Relaxed structures from a DFT study of these cases:
- an O vacancy with added H near the interface of amorphous HfO2 on monolayer WS2
- an O vacancy near the interface of amorphous HfO2 on monolayer WS2

They can include metastable forms and reference structures, such as a clean host or a free molecule. Learned potentials proposed many of the starting structures, and made any amorphous part.

A periodic cell (H9Hf46O95S32W16, charge +3), relaxed in r2SCAN+rVV10:
198
Lattice="12.6808 0 0 0 10.9819 0 0 0 19.6542" pbc="T T T"
S 7.721 1.493 1.503
S 10.938 1.495 1.526
S 6.14 4.23 1.534
S 9.339 4.211 1.514
S 12.524 4.217 1.531
S 1.423 6.978 1.523
S 7.726 6.977 1.497
S 10.927 6.959 1.479
S 3.009 9.745 1.534
S 6.147 9.744 1.544
S 9.338 9.741 1.491
S 12.536 9.743 1.487
S 1.42 1.497 1.554
S 4.561 1.503 1.554
S 2.987 4.236 1.581
S 4.554 6.997 1.562
W 9.32 0.579 3.05
W 9.32 6.061 3.046
W 10.941 8.807 3.025
W 2.989 0.578 3.121
W 6.159 0.582 3.105
W 12.512 0.563 3.095
W 1.405 3.317 3.136
W 4.578 3.326 3.128
W 7.743 3.321 3.074
W 10.921 3.324 3.094
W 2.99 6.073 3.124
W 6.161 6.069 3.091
W 12.51 6.06 3.071
W 1.417 8.81 3.076
W 4.58 8.822 3.114
W 7.746 8.809 3.061
S 7.756 1.498 4.643
S 10.881 1.47 4.626
S 9.325 4.248 4.638
S 7.76 6.989 4.626
S 10.895 6.98 4.581
S 9.357 9.705 4.577
S 12.509 9.699 4.612
S 1.392 1.475 4.691
S 4.579 1.489 4.682
S 6.183 4.245 4.66
S 2.995 4.251 4.705
S 12.488 4.253 4.669
S 1.392 6.988 4.657
S 4.593 6.987 4.673
S 2.986 9.717 4.67
S 6.185 9.726 4.669
H 11.349 7.741 6.623
H 8.713 9.936 6.762
H 3.804 2.492 7.243
H 8.822 3.462 7.153
O 11.539 10.556 7.221
H 6.227 5.451 7.296
O 12.079 7.709 7.261
Hf 10.333 1.072 7.434
O 11.714 2.401 7.357
O 8.671 10.65 7.416
O 6.804 6.214 7.468
O 3.259 6.518 7.536
O 2.922 2.547 7.666
O 8.74 2.859 7.915
O 5.188 3.967 7.862
O 1.81 9.906 7.901
O 4.259 9.777 8.048
O 5.125 1.183 8.082
O 1.21 4.613 8.123
Hf 3.36 4.691 8.191
Hf 2.99 0.526 8.363
Hf 12.624 6.124 8.444
Hf 12.584 9.443 8.432
O 11.206 4.769 8.553
Hf 3.209 8.144 8.648
Hf 6.097 10.393 8.577
Hf 6.52 2.707 8.688
O 7.423 8.826 8.669
Hf 0.055 3.04 8.89
O 1.182 7.672 9.043
O 1.045 1.295 9.248
O 7.4 0.817 9.319
Hf 7.091 6.837 9.274
O 10.299 0.64 9.377
O 9.126 6.334 9.461
O 5.05 7.441 9.465
O 10.689 8.769 9.481
Hf 9.043 9.898 9.499
O 7.366 4.48 9.616
Hf 9.521 4.333 9.725
O 3.524 5.085 10.142
O 3.123 0.232 10.28
O 11.235 3.037 10.397
O 12.254 6.431 10.425
O 0.433 9.784 10.392
O 5.848 2.562 10.55
O 5.703 10.384 10.52
O 0.97 3.7 10.654
O 3.017 8.19 10.752
O 8.628 2.784 10.967
Hf 10.187 7.249 11.025
O 8.488 8.457 10.95
Hf 1.15 0.585 11.231
O 6.471 6.191 11.234
Hf 0.837 7.966 11.225
Hf 10.191 1.504 11.294
O 8.742 10.918 11.306
Hf 6.816 0.941 11.442
O 10.298 5.205 11.438
Hf 4.535 6.708 11.351
Hf 2.743 3.952 11.745
Hf 6.782 4.136 11.655
Hf 4.027 10.081 11.759
Hf 12.26 4.679 11.861
O 1.521 5.568 12.098
O 11.641 8.184 12.132
O 12.014 0.799 12.152
O 2.047 2.099 12.36
O 4.825 4.376 12.351
O 5.17 8.483 12.384
O 2.109 10.268 12.48
O 4.853 0.606 12.708
Hf 8.29 9.272 12.831
O 6.868 2.419 13.013
O 8.173 4.676 13.076
O 9.329 7.347 13.059
O 1.476 7.921 13.083
O 7.166 10.839 13.232
O 9.786 1.696 13.269
O 3.727 6.553 13.306
O 12.375 3.49 13.437
O 10.006 9.821 13.512
O 12.169 6.08 13.686
O 2.73 4.077 13.791
Hf 1.777 6.123 14.137
Hf 11.079 7.946 14.132
Hf 11.175 0.4 14.163
Hf 1.383 2.526 14.316
Hf 8.532 3.008 14.306
O 6.014 5.979 14.301
Hf 5.067 7.812 14.341
O 7.207 8.309 14.41
Hf 1.615 9.474 14.432
Hf 5.896 0.893 14.466
Hf 8.066 6.272 14.454
O 12.264 9.635 14.536
Hf 4.625 4.533 14.575
O 1.8 0.522 14.779
O 3.557 9.096 14.861
O 4.721 2.47 15.12
O 10.005 6.147 15.206
Hf 11.553 4.755 15.288
O 12.468 1.701 15.42
O 0.922 4.555 15.438
O 1.294 7.576 15.446
O 7.488 1.769 15.523
O 10.197 3.223 15.476
O 7.816 4.507 15.549
O 3.366 5.777 15.629
O 5.689 10.29 15.64
O 10.187 0.525 15.831
O 9.988 8.685 15.887
O 2.26 2.584 16.225
O 5.238 7.814 16.381
O 11.987 6.516 16.502
O 7.858 6.924 16.513
O 5.285 4.454 16.648
Hf 7.065 8.876 16.645
O 1.643 9.649 16.722
Hf 1.288 0.687 16.838
Hf 3.887 9.483 16.899
Hf 11.218 2.051 17.109
Hf 4.238 2.444 17.149
O 8.08 10.516 17.115
O 11.794 4.052 17.249
Hf 10.164 7.097 17.169
O 3.351 0.512 17.375
Hf 1.208 3.979 17.41
Hf 7.216 5.051 17.376
Hf 0.809 7.721 17.354
Hf 10.248 10.164 17.392
O 12.059 0.095 17.475
Hf 7.746 1.534 17.513
Hf 3.783 5.961 17.572
O 5.813 1.54 17.938
O 3.062 7.891 17.866
O 1.605 5.913 17.973
O 11.589 8.447 18.003
O 0.527 2.189 18.097
O 3.25 3.97 18.138
O 9.729 1.222 18.229
O 7.855 3.409 18.152
O 5.647 9.466 18.164
O 9.155 5.653 18.28
O 8.921 8.52 18.266
O 5.69 6.069 18.548
H 5.818 10.344 18.541
H 9.538 4.878 18.711
H 5.864 6.811 19.14
H 8.798 8.358 19.208

A periodic cell (H9Hf46O95S32W16, charge -1), relaxed in r2SCAN+rVV10:
198
Lattice="12.6808 0 0 0 10.9819 0 0 0 19.6542" pbc="T T T"
S 7.654 1.378 1.325
S 1.371 1.372 1.536
S 6.122 4.108 1.529
S 9.292 4.091 1.52
S 12.465 4.089 1.531
S 1.378 6.846 1.52
S 10.886 6.839 1.471
S 4.517 6.884 1.546
S 7.701 6.886 1.486
S 2.968 9.616 1.525
S 6.116 9.646 1.543
S 12.509 9.608 1.496
S 9.323 9.67 1.53
S 10.863 1.339 1.58
S 4.53 1.37 1.552
S 2.945 4.107 1.56
W 9.277 5.969 3.047
W 10.946 8.662 3.04
W 2.931 0.447 3.109
W 12.508 0.411 3.101
W 6.216 0.53 3.091
W 9.092 0.577 3.075
W 7.701 3.081 3.064
W 1.362 3.193 3.123
W 4.538 3.205 3.105
W 10.875 3.2 3.103
W 2.957 5.943 3.107
W 12.457 5.935 3.074
W 6.138 5.976 3.071
W 1.386 8.679 3.076
W 4.53 8.707 3.103
W 7.71 8.705 3.058
S 10.823 1.333 4.647
S 6.157 4.125 4.625
S 9.261 4.124 4.632
S 7.72 6.892 4.622
S 10.856 6.853 4.613
S 9.319 9.631 4.557
S 12.491 9.563 4.628
S 1.358 1.358 4.686
S 4.548 1.367 4.658
S 2.97 4.119 4.684
S 12.447 4.127 4.662
S 1.365 6.851 4.65
S 4.562 6.866 4.654
S 2.953 9.592 4.665
S 6.146 9.634 4.651
S 7.659 1.42 4.819
H 8.969 10.115 6.644
H 11.4 7.44 6.772
H 8.963 3.404 7.131
H 2.362 2.039 7.332
O 11.905 10.7 7.306
O 12.047 2.581 7.446
H 6.269 5.453 7.367
O 12.164 7.526 7.364
O 9.151 10.729 7.372
Hf 10.676 1.209 7.47
O 1.568 4.706 7.639
O 6.635 6.324 7.585
O 3.585 6.652 7.638
O 5.278 3.882 7.795
O 8.928 2.86 7.94
O 4.262 9.828 7.883
O 1.888 9.807 8.03
O 5.084 1.132 8.294
Hf 3.576 4.774 8.265
Hf 3.075 0.523 8.418
O 11.029 4.995 8.383
Hf 12.617 9.301 8.416
Hf 0.947 2.915 8.519
O 7.521 8.983 8.506
Hf 0.088 5.865 8.559
Hf 6.567 2.619 8.653
Hf 3.231 8.235 8.678
Hf 5.957 10.232 8.86
O 1.282 7.52 9.097
O 7.451 0.699 9.233
O 1.091 1.105 9.302
Hf 7.17 7.05 9.275
O 10.408 0.757 9.408
O 9.086 6.426 9.424
O 10.688 8.855 9.424
Hf 9.082 10.065 9.394
O 2.96 3.156 9.534
O 7.437 4.414 9.567
Hf 9.578 4.4 9.61
O 5.257 8.078 9.6
O 0.606 4.287 9.979
O 3.655 5.546 10.157
O 3.168 0.162 10.357
O 12.155 6.551 10.443
O 0.42 9.706 10.378
O 5.928 2.551 10.529
O 11.121 3.206 10.59
O 3.035 8.279 10.809
O 5.772 10.575 10.799
O 8.419 8.538 10.86
O 8.54 2.669 11.005
Hf 10.178 7.357 10.951
O 6.482 6.231 11.112
Hf 1.142 0.499 11.226
Hf 0.846 7.931 11.203
Hf 10.282 1.575 11.305
Hf 4.593 6.944 11.333
O 8.843 10.938 11.307
Hf 7.081 1.082 11.441
Hf 2.892 3.996 11.439
O 10.215 5.344 11.397
Hf 6.821 4.172 11.571
Hf 12.151 4.705 11.692
Hf 4.042 10.164 11.908
O 1.492 5.46 11.985
O 1.771 2.301 12.083
O 11.608 8.262 12.139
O 12.019 0.764 12.189
O 4.842 4.294 12.258
O 5.251 8.588 12.495
O 2.063 10.245 12.51
Hf 8.229 9.296 12.774
O 8.177 4.678 13.049
O 9.257 7.396 13.002
O 4.534 0.613 13.087
O 6.833 2.447 13.052
O 1.477 7.896 13.061
O 3.735 6.579 13.174
O 7.125 10.892 13.202
O 9.782 1.708 13.292
O 12.286 3.576 13.378
O 9.928 9.835 13.524
O 12.156 6.145 13.641
O 2.768 4.031 13.667
Hf 1.781 6.087 14.015
Hf 11.15 0.377 14.147
Hf 11.028 7.951 14.086
Hf 1.314 2.604 14.157
O 6.007 5.962 14.189
Hf 8.511 3.016 14.322
Hf 8.044 6.29 14.41
Hf 5.033 7.766 14.364
O 7.179 8.32 14.415
Hf 1.589 9.458 14.413
Hf 5.902 0.894 14.498
Hf 4.624 4.482 14.461
O 12.231 9.601 14.549
O 1.698 0.557 14.67
O 3.551 9.111 14.841
O 4.772 2.514 15.13
O 9.981 6.177 15.149
Hf 11.545 4.791 15.194
O 0.926 4.577 15.327
O 12.425 1.776 15.351
O 1.351 7.543 15.4
O 10.175 3.279 15.467
O 7.791 4.54 15.521
O 3.413 5.82 15.493
O 7.511 1.796 15.59
O 5.695 10.286 15.689
O 10.17 0.546 15.813
O 9.92 8.711 15.883
O 2.248 2.616 16.108
O 11.97 6.571 16.414
O 5.229 7.789 16.381
O 7.849 6.933 16.491
O 5.277 4.52 16.588
Hf 7.077 8.887 16.648
O 1.631 9.686 16.648
Hf 1.269 0.739 16.726
Hf 3.892 9.529 16.868
Hf 11.207 2.102 17.055
Hf 4.216 2.492 17.103
Hf 10.156 7.125 17.14
O 8.069 10.536 17.139
O 11.814 4.106 17.167
O 3.33 0.547 17.288
Hf 1.214 4.005 17.308
Hf 0.812 7.746 17.274
O 12.063 0.134 17.399
Hf 7.201 5.076 17.356
Hf 10.243 10.198 17.374
Hf 3.799 6.01 17.47
Hf 7.716 1.547 17.601
O 3.046 7.931 17.802
O 5.76 1.608 17.917
O 1.61 5.944 17.854
O 11.585 8.479 17.944
O 0.533 2.229 18.009
O 7.853 3.44 18.126
O 3.232 4.026 18.052
O 9.748 1.26 18.195
O 9.153 5.669 18.24
O 5.638 9.4 18.164
O 8.925 8.531 18.259
O 5.664 6.058 18.518
H 5.833 10.16 18.729
H 9.511 4.947 18.773
H 5.807 6.688 19.236
H 8.838 8.472 19.22

A periodic cell (H9Hf46O95S32W16, net moment 1 μB), relaxed in r2SCAN+rVV10:
198
Lattice="12.6808 0 0 0 10.9819 0 0 0 19.6542" pbc="T T T"
S 1.396 1.387 1.54
S 4.543 1.391 1.549
S 7.679 1.407 1.456
S 6.126 4.13 1.524
S 9.326 4.106 1.517
S 12.496 4.107 1.53
S 10.91 6.85 1.479
S 1.405 6.865 1.521
S 7.72 6.882 1.497
S 2.996 9.635 1.531
S 6.143 9.644 1.544
S 12.529 9.624 1.496
S 9.343 9.655 1.526
S 10.899 1.363 1.569
S 2.967 4.126 1.565
S 4.541 6.899 1.558
W 10.963 8.675 3.041
W 12.524 0.434 3.1
W 2.962 0.474 3.114
W 6.16 0.498 3.102
W 9.196 0.53 3.081
W 1.386 3.207 3.124
W 4.558 3.221 3.112
W 7.717 3.202 3.072
W 10.902 3.218 3.102
W 2.977 5.962 3.113
W 6.147 5.968 3.082
W 9.308 5.958 3.052
W 12.485 5.952 3.074
W 1.408 8.697 3.078
W 4.569 8.724 3.109
W 7.732 8.708 3.068
S 10.86 1.358 4.648
S 6.159 4.145 4.649
S 9.304 4.141 4.641
S 7.743 6.886 4.628
S 10.883 6.863 4.608
S 9.348 9.609 4.576
S 12.511 9.581 4.626
S 1.378 1.372 4.684
S 4.557 1.388 4.674
S 7.689 1.429 4.71
S 2.985 4.136 4.688
S 12.476 4.144 4.663
S 1.387 6.872 4.656
S 4.579 6.883 4.66
S 2.977 9.611 4.667
S 6.171 9.629 4.666
H 8.984 10.111 6.665
H 11.326 7.435 6.848
H 8.976 3.412 7.147
H 2.359 2.028 7.327
O 11.878 10.678 7.292
O 12.056 2.57 7.427
H 6.262 5.441 7.397
O 12.138 7.517 7.37
O 9.122 10.762 7.367
Hf 10.678 1.206 7.507
O 1.566 4.702 7.638
O 6.64 6.316 7.579
O 3.582 6.645 7.635
O 5.272 3.877 7.791
O 8.926 2.84 7.935
O 4.255 9.822 7.878
O 1.878 9.805 8.02
O 5.08 1.124 8.288
Hf 3.571 4.768 8.274
Hf 3.067 0.516 8.423
O 11.016 4.985 8.379
Hf 12.609 9.294 8.418
Hf 0.946 2.91 8.521
O 7.518 8.981 8.501
Hf 0.078 5.854 8.566
Hf 6.556 2.612 8.667
Hf 3.222 8.23 8.673
Hf 5.947 10.223 8.867
O 1.271 7.519 9.086
O 7.443 0.695 9.24
O 1.079 1.097 9.3
Hf 7.167 7.047 9.275
O 10.417 0.742 9.426
O 9.08 6.42 9.428
O 10.676 8.849 9.419
Hf 9.072 10.061 9.402
O 2.95 3.145 9.534
O 7.434 4.402 9.566
Hf 9.573 4.394 9.621
O 5.252 8.077 9.597
O 0.587 4.281 9.971
O 3.654 5.533 10.163
O 3.158 0.153 10.358
O 12.153 6.546 10.448
O 0.408 9.703 10.375
O 5.915 2.546 10.534
O 11.113 3.196 10.597
O 3.026 8.271 10.803
O 5.761 10.57 10.802
O 8.411 8.534 10.859
O 8.533 2.663 11.012
Hf 10.173 7.351 10.954
O 6.473 6.224 11.107
Hf 1.131 0.493 11.229
Hf 0.84 7.932 11.202
Hf 10.278 1.569 11.321
Hf 4.585 6.942 11.331
O 8.838 10.932 11.312
Hf 7.074 1.076 11.444
O 10.213 5.338 11.399
Hf 2.899 3.978 11.45
Hf 6.815 4.168 11.573
Hf 12.149 4.694 11.7
Hf 4.032 10.156 11.912
O 1.492 5.43 11.989
O 1.766 2.29 12.086
O 11.602 8.258 12.141
O 12.014 0.754 12.202
O 4.842 4.281 12.269
O 5.24 8.581 12.498
O 2.049 10.229 12.507
Hf 8.224 9.289 12.777
O 8.173 4.677 13.048
O 9.25 7.389 13.003
O 4.516 0.614 13.084
O 6.826 2.443 13.052
O 1.469 7.879 13.06
O 3.729 6.566 13.17
O 7.113 10.882 13.197
O 9.778 1.697 13.303
O 12.278 3.56 13.384
O 9.921 9.827 13.532
O 12.151 6.13 13.639
O 2.771 4.011 13.676
Hf 1.779 6.07 14.015
Hf 11.024 7.939 14.084
Hf 11.145 0.363 14.159
Hf 1.31 2.589 14.162
O 6.003 5.95 14.196
Hf 8.512 3.019 14.308
Hf 8.038 6.284 14.414
Hf 5.023 7.751 14.365
O 7.171 8.313 14.417
Hf 1.582 9.443 14.413
Hf 5.888 0.884 14.488
Hf 4.625 4.465 14.467
O 12.224 9.587 14.559
O 1.693 0.541 14.676
O 3.546 9.1 14.841
O 4.771 2.501 15.146
O 9.977 6.167 15.149
Hf 11.542 4.777 15.195
O 0.924 4.56 15.33
O 12.422 1.761 15.362
O 1.352 7.527 15.4
O 10.167 3.269 15.477
O 7.788 4.529 15.525
O 3.415 5.809 15.493
O 7.508 1.788 15.564
O 5.692 10.281 15.685
O 10.16 0.538 15.827
O 9.913 8.705 15.89
O 2.248 2.597 16.116
O 11.968 6.558 16.411
O 5.225 7.784 16.386
O 7.84 6.926 16.494
O 5.274 4.506 16.604
Hf 7.069 8.882 16.636
Hf 1.265 0.723 16.732
O 1.626 9.67 16.652
Hf 3.883 9.511 16.867
Hf 11.204 2.09 17.063
Hf 4.217 2.466 17.115
Hf 10.153 7.112 17.135
O 11.813 4.093 17.174
O 8.062 10.524 17.163
O 3.326 0.532 17.304
Hf 1.213 3.987 17.31
Hf 0.81 7.73 17.273
O 12.056 0.121 17.414
Hf 7.192 5.067 17.355
Hf 10.239 10.182 17.381
Hf 7.727 1.55 17.547
Hf 3.793 5.992 17.47
O 3.046 7.915 17.812
O 5.778 1.574 17.925
O 1.609 5.926 17.86
O 0.531 2.215 18.021
O 11.584 8.46 17.952
O 3.233 4.003 18.062
O 9.735 1.262 18.209
O 7.827 3.433 18.15
O 9.154 5.654 18.24
O 5.63 9.422 18.164
O 8.927 8.513 18.266
O 5.658 6.064 18.529
H 5.82 10.261 18.609
H 9.523 4.899 18.715
H 5.812 6.775 19.163
H 8.83 8.407 19.221

A periodic cell (H9Hf46O95S32W16, charge +3), relaxed in r2SCAN+rVV10:
198
Lattice="12.6808 0 0 0 10.9819 0 0 0 19.6542" pbc="T T T"
S 7.777 1.481 1.513
S 10.995 1.481 1.536
S 6.194 4.223 1.545
S 9.395 4.2 1.52
S 12.585 4.206 1.542
S 10.985 6.949 1.487
S 1.483 6.967 1.541
S 7.778 6.966 1.507
S 9.395 9.729 1.502
S 12.594 9.732 1.502
S 1.476 1.486 1.572
S 4.615 1.493 1.574
S 3.044 4.228 1.599
S 4.608 6.987 1.583
S 3.064 9.732 1.552
S 6.202 9.731 1.555
W 10.998 8.794 3.037
W 3.042 0.563 3.139
W 6.219 0.569 3.116
W 9.377 0.568 3.063
W 12.567 0.553 3.112
W 4.635 3.321 3.144
W 7.799 3.311 3.083
W 10.978 3.313 3.101
W 12.566 6.049 3.083
W 3.045 6.062 3.147
W 6.218 6.059 3.107
W 9.378 6.051 3.052
W 1.472 8.799 3.095
W 4.636 8.812 3.132
W 7.802 8.797 3.073
W 1.463 3.307 3.152
S 10.936 1.465 4.641
S 9.382 4.238 4.644
S 7.821 6.977 4.638
S 10.949 6.964 4.593
S 9.412 9.692 4.586
S 12.56 9.688 4.628
S 1.448 1.464 4.71
S 4.637 1.482 4.688
S 7.814 1.489 4.654
S 3.051 4.237 4.729
S 6.244 4.236 4.674
S 12.541 4.242 4.678
S 1.443 6.978 4.676
S 4.651 6.977 4.692
S 3.04 9.704 4.689
S 6.244 9.715 4.683
H 11.284 7.92 6.677
H 8.845 9.992 6.736
H 4.957 1.5 6.977
H 8.918 3.509 7.167
O 11.631 10.616 7.231
H 6.188 5.514 7.302
O 12.039 7.814 7.271
O 11.848 2.459 7.366
O 8.835 10.683 7.412
Hf 10.454 1.135 7.472
O 6.781 6.255 7.501
O 3.365 6.514 7.587
O 5.207 3.921 7.843
O 5.112 1.24 7.904
O 8.804 2.909 7.927
O 1.801 9.868 7.892
O 1.228 4.812 7.996
O 2.515 2.617 8.132
O 4.207 9.868 8.06
Hf 3.381 4.64 8.198
Hf 2.827 0.561 8.411
Hf 12.522 6.153 8.39
O 11.137 4.79 8.483
Hf 12.588 9.498 8.514
Hf 3.174 8.168 8.617
O 7.437 8.874 8.614
Hf 6.06 10.318 8.623
Hf 6.627 2.816 8.714
Hf 0.488 2.979 8.704
O 1.151 7.668 9.025
O 7.313 0.836 9.22
O 0.851 1.016 9.269
Hf 7.105 6.873 9.303
O 10.332 0.655 9.4
O 9.13 6.355 9.448
O 5.094 7.605 9.477
O 10.688 8.79 9.503
Hf 9.064 9.927 9.47
O 7.378 4.525 9.621
Hf 9.566 4.346 9.711
O 3.567 5.099 10.153
O 3.108 0.284 10.3
O 12.213 6.385 10.398
O 5.842 2.584 10.516
O 11.228 3.092 10.464
O 0.446 9.705 10.495
O 5.707 10.411 10.545
O 1.005 3.643 10.567
O 2.987 8.19 10.722
O 8.562 2.734 10.908
O 8.441 8.453 10.91
Hf 10.161 7.251 11.03
O 6.421 6.192 11.224
Hf 0.826 7.857 11.218
Hf 1.106 0.537 11.287
Hf 10.206 1.544 11.283
Hf 4.496 6.778 11.301
O 8.716 10.929 11.263
Hf 6.849 0.984 11.424
O 10.265 5.22 11.454
Hf 2.755 3.942 11.742
Hf 6.756 4.146 11.67
Hf 12.225 4.597 11.763
Hf 4.019 10.123 11.784
O 1.475 5.537 12.051
O 11.627 8.138 12.134
O 11.989 0.787 12.185
O 2.009 2.105 12.363
O 4.819 4.264 12.394
O 5.132 8.51 12.401
O 2.133 10.284 12.525
O 4.831 0.651 12.71
Hf 8.244 9.268 12.8
O 6.874 2.419 13.003
O 9.285 7.351 13.044
O 8.158 4.676 13.071
O 1.482 7.917 13.071
O 3.704 6.521 13.232
O 7.142 10.846 13.207
O 9.762 1.706 13.257
O 12.355 3.512 13.417
O 9.961 9.816 13.485
O 12.169 6.103 13.72
O 2.692 4.084 13.786
Hf 1.733 6.112 14.111
Hf 11.047 7.931 14.121
Hf 11.125 0.382 14.163
Hf 1.343 2.527 14.311
Hf 8.52 3.015 14.31
O 5.989 5.955 14.284
Hf 5.013 7.769 14.332
Hf 8.035 6.278 14.45
O 7.161 8.304 14.388
Hf 1.588 9.463 14.437
Hf 5.886 0.898 14.459
O 12.231 9.621 14.524
Hf 4.599 4.508 14.563
O 1.759 0.516 14.785
O 3.533 9.083 14.865
O 4.697 2.459 15.123
O 9.979 6.157 15.194
Hf 11.537 4.767 15.278
O 12.428 1.705 15.409
O 0.902 4.552 15.441
O 1.271 7.564 15.441
O 7.469 1.778 15.523
O 10.177 3.233 15.473
O 7.793 4.514 15.548
O 3.367 5.819 15.586
O 5.665 10.309 15.643
O 10.142 0.53 15.832
O 9.95 8.693 15.886
O 2.231 2.579 16.221
O 5.22 7.816 16.369
O 11.956 6.51 16.513
O 7.828 6.93 16.503
O 5.255 4.453 16.641
Hf 7.037 8.884 16.622
O 1.615 9.643 16.718
Hf 1.259 0.682 16.833
Hf 3.865 9.482 16.895
Hf 11.191 2.055 17.102
Hf 4.21 2.435 17.148
O 8.048 10.52 17.126
O 11.77 4.051 17.247
Hf 10.133 7.104 17.163
Hf 0.782 7.717 17.344
O 3.321 0.507 17.378
Hf 1.18 3.973 17.41
Hf 7.184 5.056 17.371
Hf 10.216 10.166 17.394
O 12.027 0.094 17.46
Hf 7.721 1.539 17.514
Hf 3.757 5.96 17.547
O 5.789 1.544 17.944
O 3.043 7.889 17.86
O 1.585 5.912 17.959
O 11.561 8.452 17.997
O 0.499 2.183 18.097
O 3.224 3.97 18.127
O 9.704 1.231 18.232
O 7.823 3.416 18.153
O 5.626 9.455 18.16
O 9.123 5.659 18.276
O 8.896 8.521 18.27
O 5.654 6.076 18.541
H 5.802 10.33 18.541
H 9.509 4.882 18.701
H 5.821 6.85 19.094
H 8.769 8.346 19.209

A periodic cell (H9Hf46O95S32W16, charge +2, net moment 1 μB), relaxed in r2SCAN+rVV10:
198
Lattice="12.6808 0 0 0 10.9819 0 0 0 19.6542" pbc="T T T"
S 7.738 1.418 1.512
S 10.954 1.419 1.536
S 9.355 4.139 1.515
S 12.549 4.147 1.538
S 6.152 4.159 1.541
S 1.443 6.905 1.536
S 7.738 6.902 1.503
S 10.944 6.887 1.482
S 3.023 9.671 1.545
S 9.353 9.671 1.505
S 12.55 9.671 1.498
S 1.437 1.425 1.571
S 4.577 1.43 1.564
S 3.005 4.163 1.595
S 4.568 6.923 1.575
S 6.16 9.668 1.552
W 9.338 5.989 3.049
W 10.955 8.728 3.034
W 3.011 0.501 3.134
W 6.173 0.508 3.113
W 9.335 0.509 3.066
W 12.523 0.488 3.108
W 7.758 3.248 3.079
W 4.595 3.251 3.141
W 10.941 3.254 3.097
W 3.007 6.002 3.139
W 6.176 5.996 3.101
W 12.524 5.991 3.079
W 1.43 8.739 3.087
W 4.594 8.748 3.126
W 7.758 8.733 3.068
W 1.425 3.251 3.15
S 10.897 1.412 4.64
S 9.342 4.177 4.638
S 7.778 6.912 4.635
S 10.909 6.901 4.595
S 9.366 9.627 4.582
S 12.516 9.622 4.622
S 1.423 1.395 4.697
S 4.598 1.414 4.7
S 7.767 1.426 4.652
S 3.018 4.18 4.725
S 6.203 4.172 4.671
S 12.5 4.188 4.674
S 1.406 6.918 4.67
S 4.612 6.915 4.688
S 3 9.642 4.684
S 6.202 9.651 4.676
H 2.103 1.035 6.274
H 11.264 7.986 6.704
H 8.897 10.011 6.715
H 8.908 3.458 7.164
O 12.059 7.868 7.237
O 11.797 10.718 7.194
O 11.922 2.552 7.354
H 6.183 5.455 7.434
O 9.039 10.695 7.379
Hf 10.56 1.184 7.49
O 6.665 6.294 7.551
O 3.411 6.595 7.637
O 8.824 2.851 7.92
O 5.213 3.942 7.867
O 4.243 9.859 7.883
O 1.241 4.876 7.998
O 1.868 9.91 7.978
O 2.601 2.721 8.232
Hf 3.416 4.708 8.236
O 5.096 1.169 8.252
Hf 3.033 0.65 8.364
O 11.053 4.905 8.434
Hf 12.506 6.195 8.374
Hf 12.638 9.549 8.509
Hf 3.159 8.273 8.607
O 7.486 8.937 8.562
Hf 6.534 2.659 8.674
Hf 0.572 3.001 8.72
Hf 5.955 10.265 8.819
O 1.129 7.715 9.015
O 7.45 0.716 9.243
O 0.909 1.078 9.286
Hf 7.116 6.979 9.293
O 10.441 0.67 9.407
Hf 9.073 9.99 9.435
O 9.078 6.377 9.455
O 5.167 7.952 9.542
O 10.691 8.795 9.473
O 7.399 4.44 9.612
Hf 9.536 4.354 9.683
O 3.612 5.179 10.189
O 3.142 0.24 10.312
O 11.268 3.139 10.426
O 12.221 6.412 10.394
O 0.419 9.745 10.503
O 5.919 2.538 10.551
O 1.033 3.714 10.569
O 2.951 8.203 10.714
O 5.775 10.537 10.756
O 8.425 8.491 10.896
O 8.626 2.687 10.952
Hf 10.157 7.283 10.993
O 6.378 6.204 11.138
Hf 0.819 7.9 11.209
Hf 1.165 0.553 11.257
Hf 10.327 1.563 11.282
Hf 4.485 6.901 11.28
O 8.875 10.927 11.303
Hf 7.092 1.051 11.42
O 10.265 5.246 11.422
Hf 6.754 4.161 11.629
Hf 12.231 4.637 11.746
Hf 2.779 3.995 11.75
Hf 4.035 10.199 11.874
O 1.472 5.564 12.067
O 11.614 8.16 12.132
O 12.056 0.82 12.225
O 2.026 2.146 12.346
O 4.845 4.196 12.418
O 5.122 8.54 12.448
O 2.102 10.276 12.532
Hf 8.254 9.284 12.793
O 4.595 0.634 13.016
O 6.902 2.42 13.021
O 8.156 4.695 13.05
O 9.278 7.371 13.028
O 1.481 7.929 13.073
O 3.719 6.513 13.168
O 7.124 10.863 13.175
O 9.803 1.722 13.262
O 12.366 3.548 13.412
O 9.959 9.827 13.523
O 12.176 6.134 13.725
O 2.708 4.104 13.799
Hf 1.746 6.135 14.102
Hf 11.046 7.949 14.111
Hf 11.144 0.391 14.168
Hf 1.352 2.542 14.29
Hf 8.544 3.036 14.298
O 6.006 5.956 14.258
Hf 4.999 7.743 14.348
Hf 8.045 6.293 14.434
O 7.159 8.317 14.386
Hf 1.597 9.479 14.435
Hf 5.909 0.906 14.473
Hf 4.627 4.5 14.545
O 12.239 9.622 14.539
O 1.758 0.532 14.784
O 3.54 9.083 14.883
O 4.759 2.499 15.168
O 9.992 6.185 15.185
Hf 11.556 4.793 15.273
O 12.443 1.733 15.409
O 0.923 4.584 15.437
O 1.288 7.581 15.445
O 7.522 1.809 15.541
O 10.198 3.263 15.476
O 7.815 4.535 15.541
O 3.43 5.897 15.542
O 5.696 10.325 15.682
O 10.166 0.551 15.842
O 9.946 8.718 15.899
O 2.253 2.602 16.206
O 5.242 7.824 16.383
O 11.968 6.532 16.518
O 7.844 6.947 16.498
O 5.276 4.507 16.644
Hf 7.06 8.906 16.615
O 1.632 9.668 16.727
Hf 1.278 0.707 16.828
Hf 3.89 9.509 16.896
Hf 11.212 2.083 17.1
Hf 4.233 2.457 17.157
O 11.796 4.075 17.247
Hf 10.146 7.124 17.16
O 8.068 10.541 17.156
Hf 0.8 7.742 17.339
O 3.341 0.533 17.38
Hf 1.207 3.997 17.397
Hf 7.2 5.082 17.363
Hf 10.234 10.187 17.398
O 12.047 0.122 17.469
Hf 7.745 1.567 17.521
Hf 3.794 6.001 17.522
O 1.616 5.939 17.936
O 3.068 7.92 17.865
O 5.81 1.574 17.958
O 11.575 8.476 17.998
O 0.529 2.21 18.095
O 3.249 4.008 18.112
O 9.727 1.268 18.238
O 7.833 3.447 18.164
O 5.652 9.453 18.173
O 9.145 5.678 18.277
O 8.911 8.53 18.275
O 5.679 6.113 18.548
H 5.84 10.324 18.557
H 9.525 4.89 18.686
H 5.849 6.918 19.054
H 8.781 8.364 19.214
